Calculated properties

[ωB97M-V//ωB97X-D3(BJ)] gaseous NbMe, name: methylniobium: proportion of Nb 5s character in the vertically ionised molecular orbital = 64 %, proportion of Nb 4d character in the vertically ionised molecular orbital = 31 %, RMS radius of the vertically ionized orbital = 1.9 Å
[ωB97M-V//ωB97X-D3(BJ)] gaseous Nb(NH2), name: amidoniobium: proportion of Nb 5s character in the vertically ionised molecular orbital = 74 %, proportion of Nb 4d character in the vertically ionised molecular orbital = 21 %, contribution from outside the free atoms' occupied shells to the orbital emptied by vertical ionisation = 4 %, RMS radius of the vertically ionized orbital = 1.9 Å